Simulation summary

Compound  Case  Method  Remark  Result
bare (110) face of RuAl  surface Al atom (bonded to 6 Ru and Al, and to F of the adsorbate; 0.2 Å above the adsorbate-free surface's top heavy atom; one of 2 alike) beside intact adsorbed MoF6, coverage = 1.00/nm2  r2SCAN ΔSCF on r2SCAN+rVV10 geometries  its lab check passed, but had no case like this; partly dissociated, with a bond stretched by over 18%; its calibration, in a metal, may not carry over; at best metastable, as a reacted form is lower  core-level Al 2p3/2 binding energy (from the Fermi level, calibrated to one measured line) 72.35 eV
bare Al(111)  surface Al atom (bonded to 6 Al, and to 2 O of the adsorbate; 0.2 Å above the adsorbate-free surface's top heavy atom) beside reacted O3 (split into 3 × O (on Al)), coverage 0.91 per nm²  RPBE ΔSCF on r2SCAN+rVV10 geometries  its lab check passed, but had no case like this; other products may be lower  core-level Al 2p3/2 binding energy (from the Fermi level, calibrated to one measured line) 73.56 eV; core-level Al 2p3/2 binding-energy shift (relative to the substrate's own line) 0.92 eV
clean (0001)-oriented α-Al<sub>2</sub>O<sub>3</sub> surface  surface Al atom (bonded to 3 O, and to F of the adsorbate; 0.4 Å above the adsorbate-free surface's top heavy atom; one of 2 alike) beside reacted NF3 (split into NO (with O from the slab, with no bond to the surface) and 3 × F (on Al)), coverage = 0.73/nm2  HSE06 ΔSCF on r2SCAN+rVV10 geometries  its lab check passed, but had no case like this; its calibration, in a metal, may not carry over; other products may be lower  core-level Al 2p3/2 binding energy (from the vacuum level of the adsorbate-free surface, calibrated to one measured line) 78.14 eV
α-cristobalite SiO<sub>2</sub>(101) surface with 4.9 single silanol groups per nm²  Al atom (in C9H23Al2O2; bonded to 2 O and 2 C) of the adsorbed product of the step O-SiMe3* + [AlMe2(OiPr)]2 → O-Al2Me3(OiPr)2* + SiMe4 (earlier: SiMe3(NMe2) binds at O-H and loses NMe2 as HNMe2), coverage = 0.61/nm2  r2SCAN ΔSCF on r2SCAN+rVV10 geometries  its lab check passed, but had no case like this; its calibration, in a metal, may not carry over; the product may have lower forms  core-level Al 2p3/2 binding energy (from the vacuum level of the adsorbate-free surface, calibrated to one measured line) 79.05 eV
bare NiAl(110)  surface Al atom (bonded to 6 Ni and 3 Al, and to F of the adsorbate; 0.2 Å above the adsorbate-free surface's top heavy atom) beside reacted ClF3 (split into Cl (on Al and Ni) and 3 × F (on Al)), coverage 1.08 per nm²  RPBE ΔSCF on r2SCAN+rVV10 geometries  its lab check passed, but had no case like this; its calibration, in a metal, may not carry over; other products may be lower  core-level Al 2p3/2 binding energy (from the Fermi level, calibrated to one measured line) 72.68 eV
O-precovered Ru(0001) (0.25 ML, hcp sites, 2×2)  Al atom (bonded to 3 N, and to O of the surface) of intact adsorbed Al(NMe2)3, coverage = 0.99/nm2  RPBE ΔSCF on r2SCAN+rVV10 geometries  its lab check passed, but had no case like this; its calibration, in a metal, may not carry over  core-level Al 2p3/2 binding energy (from the Fermi level, calibrated to one measured line) 73.10 eV
amorphous InGaZnO4 with 6.9 OH per nm²  Al atom (in AlClHO; bonded to O and Cl, and to 2 O of the surface) of the adsorbed product of the step O-AlCl2* + H2O → O-AlCl(OH)* + HCl (earlier: AlCl3 monomer binds at O-H and loses Cl as HCl), coverage 0.86 per nm²  PBEsol ΔSCF on r2SCAN+rVV10 geometries  its lab check passed, but had no case like this; one small patch, and a learned potential made the glass; the surface is metastable, as it has a lower form; its calibration, in a metal, may not carry over; the product may have lower forms  core-level Al 2p3/2 binding energy (from the vacuum level of the adsorbate-free surface, calibrated to one measured line) 78.36 eV
adsorbate-free CoSi<sub>2</sub>(111) cut to expose an intact Si-Co-Si sandwich layer  Al atom (in C3H10AlN; bonded to H and N, and to Co and Si of the surface) of reacted AlH3(NMe3) (split into C3H11AlN (on Co and Si) and H (on Co)), coverage = 0.91/nm2  r2SCAN ΔSCF on r2SCAN+rVV10 geometries  its lab check passed, but had no case like this; its calibration, in a metal, may not carry over; other products may be lower  core-level Al 2p3/2 binding energy (from the Fermi level, calibrated to one measured line) 73.29 eV
AlN(0001) with 75% NH<sub>2</sub> and 25% NH<sub>3</sub> on the top-layer Al sites  Al atom (bonded to O and 2 C, and to N of the surface) of intact adsorbed AlMe2(OiPr), coverage = 1.00/nm2  r2SCAN ΔSCF on r2SCAN+rVV10 geometries  its lab check passed, but had no case like this; the slab has an unscreened polarization field; the slab's own field lowers the top's lines by roughly 0.55 eV against the substrate's; its calibration, in a metal, may not carry over  core-level Al 2p3/2 binding energy (from the vacuum level of the adsorbate-free surface, calibrated to one measured line) 76.72 eV
Mo(110), with half a layer of O in threefold hollows (2×1)  Al atom (bonded to 3 Cl, and to O of the surface) of intact adsorbed AlCl3, coverage 0.89 per nm²  RPBE ΔSCF on r2SCAN+rVV10 geometries  its lab check passed, but had no case like this; its calibration, in a metal, may not carry over; at best metastable, as a reacted form is lower  core-level Al 2p3/2 binding energy (from the Fermi level, calibrated to one measured line) 74.98 eV
gaseous methylaluminium (AlMe)  Al atom (bonded to C), one molecule in free space  r2SCAN ΔSCF on r2SCAN+rVV10 geometries  its lab check passed, but lacked some of these elements; its calibration, in a metal, may not carry over  core-level Al 2p3/2 binding energy (from the vacuum level, calibrated to one measured line) 80.82 eV
Si(111) slab with every first-layer Si singly terminated by Cl  Al atom (in C2H6Al; bonded to 2 C, and to Cl of the surface) of reacted AlMe3 (split into C2H6AlCl (with Cl from the slab, with no bond to the surface) and CH3 (on Si)), coverage = 0.87/nm2  PBEsol ΔSCF on r2SCAN+rVV10 geometries  its lab check passed, but had no case like this; its calibration, in a metal, may not carry over; other products may be lower  core-level Al 2p3/2 binding energy (from the vacuum level of the adsorbate-free surface, calibrated to one measured line) 79.12 eV